Calculated properties

Calculations on a neutral Hf vacancy (V(Hf)) (site 2 of 2) in Al4Hf3C6 in R-3m (52-atom host supercell, chemical potentials taken from the elemental phases) with SevenNet-0 (machine-learned potential) yield a defect formation energy of 7.88 eV.
With PBEsol, we obtain for a neutral native Na interstitial (Na(i)) in antifluorite Na2Te (tellurium-rich, 24 atoms/cell) a defect formation energy of 2.16 eV.
With MACE-MPA-0 (machine-learned potential), we obtain for a neutral Zn vacancy (4-fold site) in Zn2Sn3O8 in P63mc (26-atom cell, from the pure elements) a defect formation energy of 5.15 eV.
With PBEsol, we obtain for a neutral Y vacancy (V(Y)) in YSc2N3 in P-3m1 (24-atom host supercell, chemical potentials taken from the elemental phases) a defect formation energy of 8.68 eV.
With PBEsol, we obtain for a neutral Sb vacancy (V(Sb)) (site 5 of 5) in AlSb in P1 (antimony-rich, 30 atoms/cell) a defect formation energy of 1.36 eV.
With PBE+D3, we obtain for a neutral Hg-on-S antisite defect (Hg(S)) in CdHgS2 in P-4m2 (32-atom host supercell, chemical potentials taken from the elemental phases) (remark: doubtful: it includes the strain energy of another functional's geometry) a defect formation energy of 2.91 eV.
Calculations on a neutral Hf-on-Ta antisite defect (Hf(Ta)) in HfTaSe4 in P-3m1 (24-atom host supercell, chemical potentials taken from the elemental phases) with LDA (remark: doubtful: it includes the strain energy of another functional's geometry) yield a defect formation energy of -1.74 eV.
With PBEsol, we obtain for a neutral Cd-on-Te antisite (next to 1 Cd, 1 Pb and 4 Sn) in Pb2CdSn3Te6 in P4/mmm (24-atom cell, from the pure elements) a defect formation energy of 1.33 eV.
With rSCAN, we obtain for a neutral Pb vacancy (V(Pb)) (site 2 of 2) in Pb3Sn2S5 in C2/m (30-atom host supercell, chemical potentials taken from the elemental phases) (remark: doubtful: it includes the strain energy of another functional's geometry) a defect formation energy of 1.11 eV.
Calculations on a neutral N vacancy (site 4 of 6) in InGa3Al2N6 in P3m1 (36-atom cell, from the pure elements) with MACE-MPA-0+D3(BJ) (machine-learned potential) yield a defect formation energy of 3.91 eV.
Calculations on a neutral H interstitial in NbSiC2 in P63mc (32-atom cell, from the pure elements) with PBE yield a defect formation energy of -0.14 eV.
With LDA, we obtain for a neutral Y-on-Ga antisite defect (Y(Ga)) (site 2 of 2) in GaY2N3 in P3m1 (36-atom host supercell, chemical potentials taken from the elemental phases) (remark: doubtful: it includes the strain energy of another functional's geometry) a defect formation energy of -4.07 eV.
Calculations on a neutral Si vacancy (V(Si)) (site 1 of 2) in GeSi5N8 in I-4 (28-atom host supercell, chemical potentials taken from the elemental phases) with MACE-MPA-0 (machine-learned potential) yield a defect formation energy of 9.44 eV.
With PET-OMat-S (machine-learned potential), we obtain for a neutral Ti-on-Si antisite defect (Ti(Si)) (site 1 of 2) in TaTi3Si4 in Pmmm (32-atom host supercell, chemical potentials taken from the elemental phases) a defect formation energy of 0.26 eV.
With BLYP+D3, we obtain for a neutral In-on-Te antisite defect (In(Te)) (next to 3 In) in In3GaTe2Se2 in P3m1 (32-atom host supercell, chemical potentials taken from the elemental phases) (remark: doubtful: it includes the strain energy of another functional's geometry) a defect formation energy of 1.28 eV.
Calculations on a neutral Cd vacancy (V(Cd)) in CdZnO2 in R3m (28-atom host supercell, chemical potentials taken from the elemental phases) with PET-OMat-S (machine-learned potential) yield a defect formation energy of 4.57 eV.
Calculations on a neutral N vacancy in wurtzite GaN in P63mc (36-atom cell, Ga-rich) with PBEsol (remark: doubtful: it includes the strain energy of another functional's geometry) yield a defect formation energy of 2.67 eV.
Calculations on a neutral interstitial O atom (O(i)) in L12 Ag3In (silver-rich, 32 atoms/cell) with MACE-MPA-0 (machine-learned potential) yield a defect formation energy of -0.66 eV.
Calculations on a neutral Sb-on-P antisite defect (Sb(P)) in In3P2Sb in I-4m2 (30-atom host supercell, chemical potentials taken from the elemental phases) with PBEsol yield a defect formation energy of 0.30 eV.
Calculations on a neutral N vacancy (V(N)) (next to 6 Ti) in Ti2SnCN2 in P3m1 (24-atom host supercell, chemical potentials taken from the elemental phases) with PET-MAD-S 1.6 (machine-learned potential) yield a defect formation energy of 3.66 eV.
Calculations on a neutral As-on-Nb antisite (next to 2 As and 4 P) in Nb2AsP in Imm2 (36-atom cell, from the pure elements) with r2SCAN yield a defect formation energy of 4.11 eV.
With PBE, we obtain for a neutral In-on-Ga antisite in In2GaAlN4 in P3m1 (32-atom cell, from the pure elements) a defect formation energy of 1.09 eV.
Calculations on a neutral Ga-on-P antisite (site 2 of 3) in In4GaP3As2 in Cm (30-atom cell, from the pure elements) with MACE-MPA-0+D3(BJ) (machine-learned potential) yield a defect formation energy of 1.30 eV.
With LDA, we obtain for a neutral Ge-on-C antisite defect (Ge(C)) (next to 1 Si) in Sn2Si3C4Ge in P3m1 (40-atom host supercell, chemical potentials taken from the elemental phases) (remark: doubtful: it includes the strain energy of another functional's geometry) a defect formation energy of 2.19 eV.